DFT results

With r²SCAN ΔSCF on r²SCAN+rVV10 geometries, we obtain for an O atom (in F4HO2W; bonded to H and O; donating an H bond to O) of the adsorbed product of the step O-WF5* + H2O2 → O-WF4(OOH)* + HF (earlier: WF6 binds at O-H and loses F as HF) on OH-terminated α-cristobalite SiO2(101) bearing 4.9 single Si–OH groups per square nanometer (adsorption density 0.61 nm⁻²) (remark: not checked against measurements; the product may have lower forms) an initial-state effect on the oxygen 1s binding-energy shift with respect to O bound to H and O in gas-phase H2O2 of 0.90 eV.
With r²SCAN+rVV10//rev-vdW-DF2, we obtain for CH2CH* → CH2C* + H*, Al/Cu-terminated θ-CuAl2(101) (remark: the same calculation in rev-vdW-DF2 missed its lab check; the surface itself rearranges) an E_a from the adsorbed reactant of 1.73 eV.
With HSE06 on r²SCAN geometries, we obtain for an O atom (bonded to 3 In and 1 Zn; 2.67 Å from the defect) at an O vacancy holding two H (charge +2; as one H on metal and a hydroxyl; the missing O was bonded to 3 In and 1 Zn; nearest metals In at 2.1 Å, In at 2.1 Å, Zn at 2.5 Å, In at 2.6 Å and Zn at 3.2 Å) in a-In–Ga–Zn–O with cation ratio In:Ga:Zn = 2:1:3 (remark: such values missed their lab check; a learned potential made the glass; the sign means little, as η is near 1) an electric quadrupole coupling constant C_Q of the O-17 nucleus of 2.98 MHz.
Calculations on one additional Co atom in an H-free amorphous SiOC network with 9% C (defect charge +2, energetically preferred site of each cell, arithmetic mean over cells) with r²SCAN (remark: this method missed its lab check; the glass is a bond-switching model) yield a nearest-neighbor distance of Co of 1.94 Å.
Calculations on a phosphorus-for-carbon substitution complexed with oxygen at an interstitial site in 4H-CSi (4H polytype, charge 0, spin 1/2, on the quasi-cubic site of C, about C1 symmetry, nucleus: Si with 4 C at 1.88 to 1.90 Å, 2.69 Å from the atom with the most spin) with r²SCAN on HSE06 geometries (remark: this charge is never the stable one; probably depends on the cell's size; sensitive to the k-mesh; rough, as it's sensitive to the k-mesh; the isotropic part lacks core polarization) yield a Si-29 contact hyperfine constant of -27.6 MHz and a ²⁹Si dipolar hyperfine coupling T (A∥ = a_iso + 2T) of -1.54 MHz.
Calculations on the reaction NiCp(NO)* → Ni(cyclo[CCHCHCHCH])(NO)* + H* on Ni-terminated δ-Ni2Si(100) (axes b < a < c) precovered with 3.8 Cl per nm² (A = 1.05 nm²) with r²SCAN+rVV10//rev-vdW-DF2 (remark: the same calculation in rev-vdW-DF2 missed its lab check on clean surfaces' barriers; the layer rearranges into a higher form than its reference, and a lower one may exist; an adsorbate's ring lies on the surface, and has nearly left its metal; no saddle was found on the path) yield a barrier along the proposed path, relative to the adsorbed reactant of 1.48 eV.
With RPBE on r²SCAN geometries, we obtain for one impact of a neutral 35 eV Ar atom on clean Si(100) (p(2×2), buckled dimers) (at normal incidence, lateral offsets 1.79 Å from Si at the top and 0.84 Å from Si 1.4 Å down from the top, surface at 0 K) (remark: not checked against measurements; not converged with the k-mesh; one trajectory, not a mean) a post-impact energy of the relaxed slab and all species leaving it, kinetic energy excluded, with respect to the original slab and the isolated projectile of 6.10 eV.
Calculations on the recoil ejection of Br from the surface of aminated monoclinic HfO2(001), with 3.8 bridging NH2 and 3.8 bridging OH per nm², then modified (NH2 replaced by Br: 0.9 per nm²) (kick along the outward normal to the Br atom, which has 1 Br-Hf bond to the surface and lies 0.19 Å below the highest atom, 1.06 nm² cell at 0 K, one trajectory after a recoil of 5.912 eV) with r²SCAN molecular dynamics yield a potential energy change at 14.8 fs of 0.43 eV, a potential energy change at 28.3 fs of 0.96 eV, a potential energy change at 43.3 fs of 1.45 eV, a potential energy change at 58.3 fs of 1.87 eV, a potential energy change at 76.3 fs of 2.31 eV and a potential energy change at 92.8 fs of 2.63 eV.
Calculations on an O atom (bonded to 4 In; to 4 In and 1 Zn without the defect; 3.99 Å from the defect) at an O vacancy with one H 2.1 Å away (charge -1; as H on metal; the missing O was bonded to 1 Ga and 3 Zn; the metals nearest to the vacant site are Ga at 1.7 Å, Zn at 1.8 Å, Zn at 2.0 Å, Zn at 2.6 Å and Zn at 2.7 Å) in amorphous InGaZnO4 cooled from the melt at 270 K/ps with r²SCAN (remark: such values missed their lab check; a learned potential made the glass; it may ionize in a larger cell; metals trap two of the electrons, and in HSE06 such forms are almost never as stable as charge +1; includes a lasting rearrangement of the glass) yield an electric quadrupole coupling constant C_Q of the O-17 nucleus of 5.03 MHz and an EFG tensor asymmetry of 0.18.
Calculations on S on O's site next to a vacancy of Ga in β-Ga2O3 (C2/m) (charge 0, spin 1/2, on the Ga site with 4 O at a mean 1.84 Å and the O site with 3 Ga at a mean 1.87 Å, about C1 symmetry, nucleus: O with 3 Ga at 1.92 to 1.98 Å, 2.4 Å from the atom with the most spin) with DD-PBE0 on HSE06 geometries (remark: a lower, rearranged state exists) yield a ¹⁷O A_iso of -117 MHz, a uniaxial hyperfine constant b of the oxygen-17 nucleus (A∥ = a + 2b) of -33.9 MHz and a Voronoi atomic spin population ρ of 0.206 electrons.
With RPBE//rev-vdW-DF2, we obtain for CH3OH on Rh(211) in the presence of preadsorbed Cp (1.7 × 10¹⁴ cm⁻²) (A = 1.78 nm²) (remark: the same calculation in rev-vdW-DF2 missed its lab check on clean surfaces; the search may have missed a lower arrangement of the layer) an adsorption energy ΔE_ads (exothermic negative) of 0.05 eV.
With B2GP-PLYP-D3(BJ)//ωB97X-D3(BJ), we obtain for the gas-phase dissociative ionization e⁻ + Mn(SiH3)(CO)5 → Mn(SiH3)(CO)4⁺ (rearranged) + CO + 2 e⁻ (remark: not checked against measurements) a reaction threshold energy from thermochemistry at 0 K of 10.64 eV.
With HSE06-D3(BJ)//r²SCAN+rVV10, we obtain for the etch step *OH + *OH → *O + H2O(g) (H2O forming from OH and a neighbouring OH; once the site has reacted with 2 HCl) on adsorbate-free bixbyite Y2O3(111) (in-plane cell area of 1.94 nm²) (remark: not checked against measurements; a better way to the gas may need less) an E_des of the gaseous product of 1.30 eV.
With harmonic transition-state theory on r²SCAN+rVV10//rev-vdW-DF2, we obtain for the bond-breaking step that turns adsorbed CH2CHCH2 into adsorbed CH2CHCH plus hydrogen adatom on Co/Si-terminated CoSi2(110) (remark: the same calculation in rev-vdW-DF2 missed its lab check on barriers) a log10 of the forward rate constant in s⁻¹ at 200 °C of 6.8, a log10 of the forward rate constant in s⁻¹ at 300 °C of 7.8, a log10 of the forward rate constant in s⁻¹ at 400 °C of 8.5 and a 300 °C reverse rate constant per site at unit coverages, log10(k/s⁻¹) of 4.6.
Calculations on Pd_6 cluster on the clean ZrN(100) surface (lowest-lying isomer found, unreacted with the support) with r²SCAN+rVV10 (remark: this method missed its lab check) yield a cluster binding energy per atom vs. separated adatoms on the surface (positive = bound) of 0.50 eV, a per-atom atomisation energy of the adsorbed cluster into gas-phase atoms, leaving the clean slab of 3.98 eV, an energy to split into supported clusters of 4 and 2 atoms of 0.84 eV and an energy to split into supported clusters of 3 and 3 atoms of 1.20 eV.
Calculations on an O atom (bonded to 1 Ga and 2 Zn; 2.92 Å from the defect) at interstitial H (charge -1; as a hydroxyl; nearest metals Zn at 2.2 Å, Zn at 2.3 Å, Zn at 2.3 Å, Zn at 2.4 Å and Zn at 2.5 Å) in amorphous gallium-zinc oxide (1:5 Ga:Zn) with HSE06 on r²SCAN geometries (remark: such values missed their lab check; a learned potential made the glass; it may ionize in a larger cell; metals trap two of the electrons, and in HSE06 such forms are almost never as stable as charge +1) yield an electric quadrupole coupling constant C_Q of the O-17 nucleus of 5.12 MHz.
Calculations on an ordered monolayer of the alcohol C10H5F17O (R-OH → RO* + ½ H2, R = 1H,1H,2H,2H-perfluorodecyl) on (110) face of bare tungsten (Γ = 2.83 molecules nm⁻², 1/cell) with r²SCAN+rVV10 on rev-vdW-DF2 geometries (remark: this kind of calculation missed its lab check; such changes were mostly too negative) yield a work function difference (coated minus uncoated) of -0.85 eV.
With r²SCAN, we obtain for an O atom (bonded to 1 In, 2 Ga and 1 Zn; 3.71 Å from the defect) at interstitial H (charge +1; as a hydroxyl; nearest metals Ga at 2.4 Å, Ga at 2.5 Å, Ga at 2.5 Å, Zn at 2.6 Å and In at 3.1 Å) in a-In–Ga–Zn–O with cation ratio In:Ga:Zn = 1:3:2 (remark: not checked against measurements; a learned potential made the glass; without the cell's charged background, about 0.2 eV higher per unit of positive charge; with the core hole its sign may differ) an initial-state oxygen 1s core-electron binding energy minus its mean value in the film without defects of 0.23 eV and an initial-state chemical shift of the O 1s XPS binding energy from the same atom's defect-free value of 0.37 eV.
With LC-ωPBE-D3(BJ)/SMD//B3LYP-D4, we obtain for the aqueous cleavage of the Hf-O bond of Hf(OSiH3)2(OH)-OSiH3 (a cluster model of a silicate of Hf) by HF with H3O⁺ (3 further explicit waters, etchant at 1 mol/L, its parts already together, a path on which the metal first binds the new group) (remark: this method missed its lab check; the change with temperature is unreliable; the metal has fewer neighbors than in many solids, so may react far more easily than its film; the metal may hold too few waters; ωB97M-V's barriers on metals are below measured ones; forms with a further bridge, which can be much lower, were left out) a log10 k (Eyring, per bond, k in s⁻¹, 80 °C, 1 M preassociated etchant) of 7.6.
With HSE06, we obtain for Ag on Zn's site next to a vacancy of Zn in wurtzite ZnO (P63mc) (charge -2, spin 1/2, about Cs symmetry, nucleus: Ag with 4 O at 1.97 to 2.39 Å, part of the defect and with the most spin) (remark: transition-metal guests' couplings missed their lab check; the orbital term is left out, and may be large) a weakest principal component of the silver-107 hyperfine interaction of -108 MHz, a principal ¹⁰⁷Ag hyperfine coupling constant of intermediate magnitude of -125 MHz, a principal ¹⁰⁷Ag hyperfine coupling constant of largest magnitude of -212 MHz and a core-polarization contribution to the ¹⁰⁷Ag Fermi-contact hyperfine term of 14.0 MHz.
With HSE06, we obtain for a tungsten-for-gallium substitution in GaN (charge +1, spin 1, about C3v symmetry, nucleus: N with 3 Ga at 1.98 Å and 1 W at 2.03 Å, 2.03 Å from the atom with the most spin) a smallest-magnitude principal value of the ¹⁴N hyperfine tensor of -1.81 MHz, a nitrogen-14 hyperfine interaction tensor eigenvalue with the middle absolute value of -1.81 MHz, a largest-magnitude principal component of the nitrogen-14 hyperfine interaction of -5.08 MHz and a part of the ¹⁴N hyperfine constant a_iso due to core-electron spin polarization of -0.79 MHz.
With r²SCAN with semicore states, we obtain for an O atom (bonded to 1 In and 3 Zn at 1.94 to 2.24 Å) in amorphous indium-zinc oxide (1:2 In:Zn) (non-defective cell, melt-quench realization 5) (remark: such values missed their lab check; a learned potential made the glass) an electric quadrupole coupling constant C_Q of the O-17 nucleus of -1.49 MHz.
With rev-vdW-DF2, we obtain for the reaction CuI* → Cu* + I* on Al/Cu-terminated η2-CuAl(001) (axes b < c < a) (remark: this method puts whole depositions too far uphill) a ΔE_r (each adsorbed species calculated separately) of 0.29 eV.
With LAK ΔSCF on r²SCAN geometries, we obtain for the metal atom (of those within 4 Å) whose 1s level changes most at interstitial H (charge +1) in amorphous indium-gallium oxide (2:1 In:Ga) (remark: not checked against measurements; a learned potential made the glass; some sites include a lasting rearrangement of the glass) a Ga 2p binding energy shift scatter (1σ, 14 sites where the selected atom is Ga) of 0.17 eV and an In 3d binding energy shift scatter (1σ, 19 sites where the selected atom is In) of 0.25 eV.
Calculations on an Al atom (bonded to 5 O at 1.80 to 1.90 Å; bonded to the added O; 2.7 Å into the amorphous Al2O3 from the interface) at interstitial O (charge -2; 2.8 Å into the amorphous Al2O3 from the interface) in a stack of Al2O3 on InGa3Zn2O8 (both amorphous) with r²SCAN ΔSCF on HSE06 geometries (remark: atoms' shifts narrowly missed their lab check; one small model of the interface; includes a wider rearrangement of the stack; the frozen core made Al's shifts 12% off in test molecules) yield an Al 2p binding energy shift relative to the average inside the defect-free amorphous Al2O3 of -1.51 eV.
With LAK ΔSCF on r²SCAN geometries, we obtain for an In atom (with a share of the trapped electrons; neighbours O at 2.28, 2.30, 2.30 and 2.45 Å; nearest metal Zn at 3.21 Å; 1.8 Å from the defect) at an O vacancy with one H 2.1 Å away (charge -1; as H on metal; the missing O was bonded to 3 In; the metals nearest to the vacant site are In at 1.8 Å, In at 2.1 Å, In at 2.5 Å, In at 3.7 Å and In at 3.7 Å) in a-In–Ga–Zn–O with cation ratio In:Ga:Zn = 3:1:2 (remark: not checked against measurements; a learned potential made the glass; the structure isn't a minimum in HSE06; it may ionize in a larger cell; metals trap two of the electrons, and in HSE06 such forms are almost never as stable as charge +1; without the cell's charged background, about 0.2 eV higher per unit of positive charge) an indium 3d core-level binding energy minus its mean value in the film without defects of -0.74 eV.
With r²SCAN, we obtain for Al on Cu's site in amorphous Cu50Zr50 (mean over sites) (remark: not checked against measurements; a learned potential made the glass; some hops end in hardly any well; only 1 site gave a value; sites were chosen for an easy hop of the host's atom) a hopping barrier to a neighbouring vacant Cu site of 0.20 eV.
With ωB97X-D3(BJ), we obtain for gaseous Mo(acac)3⁺ (triplet, cation of: tris(acetylacetonato)molybdenum) a vibrational zero-point energy of 9.300 eV.
Calculations on an In atom (bonded to 5 O at 2.04 to 2.48 Å; 4.1 Å from the defect's centre; 1.1 Å into the amorphous In3GaZn2O8 from the interface) at an O vacancy with added H (charge +3; 1.2 Å into the amorphous In3GaZn2O8 from the interface) in a stack of Al2O3 on In3GaZn2O8 (both amorphous) with r²SCAN ΔSCF on HSE06 geometries (remark: atoms' shifts narrowly missed their lab check; one small model of the interface; includes a wider rearrangement of the stack; atoms move off their sites; the passivant doesn't stay bonded at the defect; a final state kept from drawing electrons into an empty level) yield a change in the same atom's In 3d binding energy on introducing the defect of 0.93 eV.
Calculations on 2H-WS2 (P63/mmc) with Cl on 6.25% of the S sites (2.3×10²¹ cm⁻³) (bulk layered crystal, periodic array of neutral dopants, at the undoped r2SCAN+rVV10 lattice, site symmetry 3m, no spin-orbit coupling) with LAK on r²SCAN+rVV10 geometries (remark: not checked against measurements; another form is close in energy, and other methods may prefer it; its carriers are neither clearly free nor bound) yield a lowest majority-spin CBM sublevel shift (doped minus undoped) of -0.591 eV, a spectral weight carried by the lowest component of the split majority-spin conduction band edge of 18 %, a change in energy on doping of the second-lowest component of the split majority-spin conduction band edge of -0.238 eV, a share of spectral weight in the second-lowest sublevel of the split CBM, majority spin of 32 %, a doping-induced shift of the third-lowest level into which the conduction band edge splits, majority spin of -0.149 eV and a majority-spin spectral weight of the third-lowest level of the split bottom of the conduction band of 26 %.
Calculations on an oxygen-for-nitrogen substitution complexed with a scandium-for-aluminum substitution in AlN (charge 0, spin 1/2, about C1 symmetry, nucleus: Al with 4 N at 1.87 to 1.90 Å, 5.31 Å from the atom with the most spin) with HSE06 yield a quadrupole coupling constant C_Q(²⁷Al) of 2.14 MHz, an asymmetry parameter of the electric-field-gradient (EFG) tensor of 0.55, a Voronoi atomic spin population ρ of 0.010 electrons, a s-orbital spin population in the atom's PAW sphere of 0.003 electrons, a net p-electron spin within the atom's projector augmented-wave sphere of 0.003 electrons and an atomic d spin population ρ_d (PAW sphere) of 0.001 electrons.
With LAK on r²SCAN geometries, we obtain for a Zn atom (bonded to 4 O; 3.87 Å from the defect) at interstitial H (charge -1; as a hydroxyl; nearest metals Ga at 2.5 Å, Zn at 2.5 Å, In at 3.0 Å, In at 3.0 Å and Ga at 3.0 Å) in a-In–Ga–Zn–O with cation ratio In:Ga:Zn = 1:3:6 (remark: such values missed their lab check; a learned potential made the glass; it may ionize in a larger cell; metals trap two of the electrons, and in HSE06 such forms are almost never as stable as charge +1) a ⁶⁷Zn NQCC (C_Q) of 18.8 MHz.